Simulation summary

compound, symmetry, case, theory, remark, result
sapphire (Al₂O₃), -, "nearest-neighbor Cuᵢ–N(O) pair, charge +3, spin 3/2, about C1 symmetry, nucleus: Al with 5 O at 1.78 to 2.03 Å, 1 N at 1.99 Å and 1 Cu at 2.28 Å, 1.99 Å from the atom with the most spin", r²SCAN on HSE06 geometries, -, ²⁷Al quadrupolar coupling constant -5.23 MHz; local spin population from Voronoi analysis -0.004 electrons
w-AlN, -, "nearest-neighbor Hᵢ–Ge(Al) pair, charge -1, spin 1/2, about Cs symmetry, nucleus: Al with 4 N at 1.84 to 1.91 Å, 3.3 Å from the atom with the most spin, mean of 2 alike", r²SCAN on HSE06 geometries, this charge is never the stable one, ²⁷Al quadrupolar coupling constant -4.83 MHz; local spin population from Voronoi analysis 0.003 electrons
monoclinic HfO₂, No. 14, "nearest-neighbor Sn(Hf)–Al(Hf) pair, charge 0, spin 1/2, about C1 symmetry, nucleus: Al with 6 O at 1.85 to 2.11 Å, part of the defect, 2.11 Å from the atom with the most spin", DD-PBE0 on HSE06 geometries, "a lower, rearranged state exists", ²⁷Al quadrupolar coupling constant 6.40 MHz; local spin population from Voronoi analysis -0.007 electrons
cubic diamond (C), -, "nearest-neighbor Be(C)–Al(C) pair, charge 0, spin 1/2, about Cs symmetry, nucleus: Al with 6 C at 1.87 to 2.22 Å and 1 Be at 1.94 Å, part of the defect, 1.97 Å from the atom with the most spin", PBEsol on HSE06 geometries, "the sign means little, as η is near 1", ²⁷Al quadrupolar coupling constant 8.25 MHz
tetragonal HfSiO₄, No. 141, "nearest-neighbor P(Si)–Al(Si) pair, charge -1, spin 1/2, about C1 symmetry, nucleus: Al with 4 O at 1.72 to 1.73 Å, part of the defect, 3.75 Å from the atom with the most spin", PBEsol on HSE06 geometries, this charge is never the stable one, ²⁷Al quadrupolar coupling constant -9.45 MHz; local spin population from Voronoi analysis 0.000 electrons
ZrSiO4, I41/amd, "Al on Si's site, charge +1, spin 1, about C2 symmetry, nucleus: Al with 4 O at 1.68 to 1.79 Å, part of the defect, 1.79 Å from the atom with the most spin", HSE06, "a lower, rearranged state exists", ²⁷Al quadrupolar coupling constant -19.4 MHz; ηQ 0.29; local spin population from Voronoi analysis -0.005 electrons; site-projected net spin of s character (PAW sphere) -0.005 electrons; net p-electron spin within the atom's projector augmented-wave sphere -0.011 electrons; atomic d spin population ρd (PAW sphere) 0.003 electrons
4H-SiC, -, "substitutional vanadium impurity at the Si site neighboring a substitutional Al impurity at the Si site, 4H polytype, charge -1, spin 1/2, on the hexagonal site of Si and the quasi-cubic site of Si, about Cs symmetry, nucleus: Al with 4 C at 1.97 to 2.00 Å, part of the defect, 3.09 Å from the atom with the most spin", DD-PBE0 on HSE06 geometries, -, ²⁷Al quadrupolar coupling constant 3.10 MHz; local spin population from Voronoi analysis -0.003 electrons
h-BN, No. 194, "nearest-neighbor B(N)–Al(B) pair, at the measured lattice, charge +3, spin 1/2, about Cs symmetry, nucleus: Al with 3 N at 1.98 to 1.99 Å and 1 B at 2.13 Å, part of the defect, 2.13 Å from the atom with the most spin", DD-PBE0 on HSE06 geometries, -, ²⁷Al quadrupolar coupling constant 10.8 MHz; local spin population from Voronoi analysis 0.111 electrons